First-principles data

compound	case	functional	remark	result
an isolated pair of neutral Cl and Sr atoms	lowest electronic state found, positive if the Sr end is positive	scalar-relativistic r2SCAN	-	dipole moment (1.1 Å apart) 0.98 D; dipole moment (1.2 Å apart) 0.79 D; dipole moment (1.3 Å apart) -0.97 D; dipole moment (1.4 Å apart) 0.01 D; dipole moment (1.5 Å apart) 0.38 D; dipole moment (1.6 Å apart) 1.01 D
isolated slab of 6 cation layers cleaved from bulk α-Al$_{2}$O$_{3}$ (corundum, R-3c) along the (11-20) plane	Miller indices referred to a 4.8 × 4.8 × 13.0 Å cell, 4 H$_{2}$O adsorbed per 36 Å² surface cell on each side	r2SCAN on r2SCAN+rVV10 geometries	not checked against measurements	energy relative to the bulk α (corundum, R-3c) phase and free H2O at 0 K -85.3 meV per cation
gaseous Si(OEt)	name: ethoxosilicon	CCSD(T)//ωB97X-D3(BJ)	not checked against measurements	vertical ionization energy 6.61 eV; adiabatic ionization energy 6.09 eV; vertical electron affinity 0.30 eV; adiabatic electron affinity 0.44 eV; anion vertical detachment energy 0.57 eV
ligand exchange reaction [Ru(NH$_{3}$)$_{3}$(H$_{2}$O)$_{3}$]²⁺ + NH$_{3}$ → [Ru(NH$_{3}$)$_{4}$(H$_{2}$O)$_{2}$]²⁺ + H$_{2}$O in water	-	LC-ωPBE-D3(BJ)/SMD//B3LYP-D4 with no outer waters	the same calculation in ωB97M-V/SMD missed its lab check; the method's mean absolute error on like measurements is 8.8 log units	log10 of the binding constant at 25 °C 8.3
amorphous SiO2 with 4.1 OH per nm²	reaction O-[C3H9Si]* + Hf(MeCp)2Me2 → O-Hf(MeCp)2Me* + [C3H9Si]Me (Hf(MeCp)2Me2 = dimethylbis(methylcyclopentadienyl)hafnium) at a full inhibitor layer of (dimethylamino)trimethylsilane (bound by SiMe3(NMe2) + H* → SiC3H9* + C2H7N; 2.8 per nm²), less one molecule per cell,, 1.45 nm² cell, gas at 10 Pa	transition-state theory on r2SCAN+rVV10	not checked against measurements; a higher saddle may lie on the way; from a constrained structure, not a true saddle; one patch of a glass that a learned potential made; the slab has a lower form; with estimated vibrations	log10 of the prefactor of the reaction from the adsorbed state in s⁻¹ (250 °C) 12.2; log10 of the rate constant of the reaction from the adsorbed state in s⁻¹ (250 °C) -19.9
bare Mo(110) surface	reaction Mo(NtBu)2(NMe2)2 → Mo(NtBu)2(NMe2)* + NMe2* (Mo(NtBu)2(NMe2)2 = bis(tert-butylimido)bis(dimethylamido)molybdenum) at a full inhibitor layer of aniline (bound by aniline → C6H6N* + ½ H2; 2.6 per nm²), A = 1.54 nm², P = 10 Pa	transition-state theory on r2SCAN+rVV10	not checked against measurements; from a constrained structure, not a true saddle; the final products' energy is unknown; with estimated vibrations	log10 of the net rate per site in s⁻¹, ignoring competing reactions (150 °C) -37.2; log10 of the net rate per site in s⁻¹, ignoring competing reactions (250 °C) -31.5; log10 of the net rate per site in s⁻¹, ignoring competing reactions (350 °C) -27.6
gas-phase reaction Al(CH3CH(CH2)CH3)2(EtCp) → Al(cyclo[C(CH2)CHCHCHCH])(CH3CH(CH2)CH3)2 + CH3	-	PBE0-D3(BJ)	not checked against measurements	reaction enthalpy at 298 K 308.0 kJ/mol; reaction entropy at 298 K and 1 bar 170 J/(mol K)
O vacancy with one extra H atom near the interface between (001)-oriented bixbyite In$_{2}$O$_{3}$ and an amorphous Al$_{2}$O$_{3}$ overlayer	0.0 Å from interface 1, on the bixbyite In$_{2}$O$_{3}$ side	DFT-HSE06	one site in one model; the passivant doesn't stay bonded at the defect	net spin moment (charge state +3) 0.00 μB; length of the H atom's shortest bond, to O (charge state +3) 0.984 Å; intrinsic atomic orbital (IAO) charge of the H atom (charge state +3) 0.40 e